Computed values

| formula | theory | remark | result |
|---|---|---|---|
| isolated Bi adatom at the A-type step (square microfacet) of Ir(111) | transition-state theory on r2SCAN+rVV10 | this method missed its lab check on barriers | rate per path of hopping on the terrace (25 °C) 1.9e+07 s⁻¹; rate per path of hopping on the terrace (100 °C) 1.9e+08 s⁻¹; rate per path of hopping on the terrace (250 °C) 2.5e+09 s⁻¹; rate per path of hopping on the terrace (400 °C) 1e+10 s⁻¹ |
| isolated Mg adatom at the A-type step (square microfacet) of Ru(0001) | transition-state theory on RPBE with PBEsol's prefactor | the same calculation in r2SCAN+rVV10 missed its lab check on barriers; only a scale, as the barrier is under 3 kT | rate per path of hopping on the terrace (25 °C) 2.4e+11 s⁻¹; rate per path of hopping on the terrace (100 °C) 3.8e+11 s⁻¹; rate per path of hopping on the terrace (250 °C) 6.5e+11 s⁻¹; rate per path of hopping on the terrace (400 °C) 8.7e+11 s⁻¹ |
| isolated Al adatom at the A-type step (square microfacet) of Pd(111) | transition-state theory on r2SCAN+rVV10 with PBEsol's prefactor | this method missed its lab check on barriers; the adatom is metastable, as it's lower once it enters or rearranges the surface; the slab's magnetism may be an artefact; only a scale, as the barrier is under 3 kT | rate per path of hopping on the terrace (400 °C) 2.4e+11 s⁻¹ |
| isolated Pd adatom at the A-type step (square microfacet) of Co(0001) | transition-state theory on RPBE | the same calculation in r2SCAN+rVV10 missed its lab check on barriers; only a scale, as the barrier is under 3 kT | rate per path of hopping on the terrace (250 °C) 1.3e+11 s⁻¹; rate per path of hopping on the terrace (400 °C) 2.3e+11 s⁻¹ |
| isolated Pd adatom at the A-type step (square microfacet) of Ag(111) | transition-state theory on PBEsol with r2SCAN+rVV10's prefactor | the same calculation in r2SCAN+rVV10 missed its lab check on barriers; only a scale, as the barrier is under 3 kT | rate per path of hopping on the terrace (25 °C) 1.3e+11 s⁻¹; rate per path of hopping on the terrace (100 °C) 2.2e+11 s⁻¹; rate per path of hopping on the terrace (250 °C) 4.1e+11 s⁻¹; rate per path of hopping on the terrace (400 °C) 5.9e+11 s⁻¹ |
| stepped Al(100) surface with a single Zn adatom at a close-packed step | transition-state theory on PBEsol with r2SCAN+rVV10's prefactor | the same calculation in r2SCAN+rVV10 missed its lab check on barriers | rate per path of hopping on the terrace (25 °C) 110 s⁻¹; rate per path of hopping on the terrace (100 °C) 15000 s⁻¹; rate per path of hopping on the terrace (250 °C) 4.4e+06 s⁻¹; rate per path of hopping on the terrace (400 °C) 1e+08 s⁻¹ |
| isolated Pt adatom at the A-type step (square microfacet) of Ni(111) | transition-state theory on RPBE | the same calculation in r2SCAN+rVV10 missed its lab check on barriers | rate per path of hopping on the terrace (25 °C) 5.7e+10 s⁻¹ |
| isolated Au adatom at the A-type step (square microfacet) of Pt(111) | transition-state theory on PBEsol | the same calculation in r2SCAN+rVV10 missed its lab check on barriers | rate per path of hopping on the terrace (25 °C) 9.8e+08 s⁻¹; rate per path of hopping on the terrace (100 °C) 4.2e+09 s⁻¹; rate per path of hopping on the terrace (250 °C) 2.2e+10 s⁻¹; rate per path of hopping on the terrace (400 °C) 5.5e+10 s⁻¹ |